DFT results

The (10-1) facet of Al3GaN4 (Cm) (Al2N2 termination above GaAlN2, from the bulk band edges) was studied in HSE06, where its ionization potential equals 6.6 eV.
Within r2SCAN+rVV10, the (001) surface of Ba2TeSe5 (Cm) (ending in Se over Ba, from the bulk band edges) is found to have an ionization potential of 4.4 eV.
Within r²SCAN, the (101) facet of CaBa2O2F2 (I4/mmm) (F termination above Ba, from the bulk band edges) is found to have an ionization potential of 3.5 eV.
The (132) surface of Cd4BeS5 (I-4) (ending in S over Cd4BeS3, from the bulk band edges) was studied in HSE06, where its ionization potential equals 6.7 eV.
The (023) surface of karrooite (MgTi2O5) (Cmcm) (ending in O over O and O, from the bulk band edges) was studied in r²SCAN, where its ionization potential equals 7.5 eV.
The (001) facet of NiSeO3 (nickel selenite) (Pnma) (O termination above 2 O, from the bulk band edges) was studied in HSE06, where its ionization potential equals 7.1 eV.
Within HSE06, the (101) surface of AgFeS2 (I-42d) (ending in half a plane of S over Fe, from the bulk band edges) is found to have an ionization potential of 6.8 eV.
Within HSE06, the (20-1) facet of CaSrBa2Se4 (P2/m) (half a plane of Ba termination above Se, from the bulk band edges) is found to have an ionization potential of 4.1 eV.
The (100) facet of GeO2 (germanium dioxide) (Pna2_1) (O termination above Ge, O and O, from the bulk band edges) was studied in HSE06, where its ionization potential equals 9.3 eV.
The (100) facet of HfAg2Te3 (C2/m) (Ag termination above Te, from the bulk band edges) was studied in HSE06, where its ionization potential equals 4.9 eV.
Within HSE06, the (100) facet of CoSi3P3 (P2_1) (P termination above 2 Si, from the bulk band edges) is found to have an ionization potential of 5.8 eV.
The (110) facet of Gd2BaO4 (Fd-3m) (half a plane of Gd termination above O, from the bulk band edges) was studied in HSE06, where its ionization potential equals 4.0 eV.
Within HSE06, the (100) surface of Hg2SnS2Br2 (P21/c) (ending in Br over SnS, from the bulk band edges) is found to have an ionization potential of 6.2 eV.
The (101) facet of Zn2MoO7Te (P2_1) (Zn termination above O, from the bulk band edges) was studied in HSE06, where its ionization potential equals 8.0 eV.
The (0001) facet of MoW3Se8 (P-6m2) (Se termination above W, Se, Se and Mo, from the bulk band edges) was studied in HSE06, where its ionization potential equals 5.2 eV.
The (110) facet of Hf3Sr2O8 (C2/m) (O termination above O and Sr, from the bulk band edges) was studied in HSE06, where its ionization potential equals 6.9 eV.